Computed values

## substitutional Si on an Hf site near the amorphous HfO<sub>2</sub>/amorphous InGaZnO<sub>4</sub> interface, distance to interface 2 = 2.5 Å, in a-HfO<sub>2</sub>, O coordination number 6
TASK results
remark: one site in one model; the glass itself may hold the carrier; includes a wider rearrangement of the stack; the same calculation in HSE06 missed its lab check
E<sub>t</sub> − E<sub>v</sub> (+2/0), a-InGaZnO<sub>4</sub>: 0.41 eV

## unimolecular dissociation pathway V(NH<sub>2</sub>)<sub>2</sub>⁻ → NH<sub>2</sub>⁻ + V(NH<sub>2</sub>) in vacuum
ωB97M-V//ωB97X-D3(BJ) results
remark: not checked against measurements; a ground state's spin is unsure; the ion may have a lower form
reaction energy for dissociation at 0 K: 3.29 eV

## amorphous indium zinc oxide with an atomic In:Zn ratio of 1:5, O atom (bonded to 4 Zn; 2.95 Å from the defect) at an O vacancy holding one H (charge +1; as H on metal; the missing O was bonded to 4 Zn; nearest metals Zn at 2.0 Å, Zn at 2.1 Å, Zn at 2.2 Å, Zn at 2.6 Å and Zn at 3.6 Å)
r²SCAN results
remark: such values missed their lab check; a learned potential made the glass; includes a lasting rearrangement of the glass
¹⁷O quadrupolar coupling constant C_Q: -2.03 MHz
asymmetry parameter η of the electric field gradient tensor: 0.57

## near-interface Ga dangling bond with three N back-bonds at SiO<sub>2</sub> on both polar faces of Al<sub>0.25</sub>Ga<sub>0.75</sub>N, 0.6 Å into the Al0.25Ga0.75N from interface 1, the metal face, (0001), of Al0.25Ga0.75N against SiO2, total charge 0, reaction: Ga• + HCl → Ga-Cl + H
RPBE results
remark: one path at one site in one model; the released atom ends up bonded, not free; an end point may not be fully relaxed; may include a change elsewhere in the stack; more than one step, with one saddle converged; not checked against measurements
reverse activation energy: 0.93 eV

## the gas-phase reaction SiI3OCH(CH2N(CH3)2)(CH3) → SiI3OCH(CH2NCH3)(CH3) + CH3
r²SCAN+rVV10//PBE0-D3(BJ) results
remark: not checked against measurements; a species has a lower, rearranged form
heat of reaction, ΔH, at 298 K: 258.4 kJ mol⁻¹

## isolated neutral Be–Hg atom pair, lowest unrestricted SCF solution located
scalar-relativistic ωB97M-V results
remark: unlike r2SCAN's
net number of unpaired electrons at 1.5 Å: 0.00

## α-aluminium oxide, Ga–vacancy complex (Ga<sub>Al</sub>–Va<sub>O</sub>), charge 0, atom: O with 3 Al at 1.83 to 1.93 Å and 1 Ga at 2.17 Å, 2.2 Å from the defect
HSE06 ΔSCF on r²SCAN geometries results
remark: such values missed their lab check
change in oxygen 1s binding energy from its perfect-crystal value: -0.49 eV

## gas-phase ligand exchange between MoF<sub>5</sub> and SiH<sub>2</sub>Cl<sub>2</sub> to form MoClF<sub>4</sub> and SiH<sub>2</sub>ClF
PBE0-D3(BJ)//ωB97X-D3(BJ) results
remark: not checked against measurements
reaction enthalpy ΔH<sub>r</sub> (298 K): -45.3 kJ mol⁻¹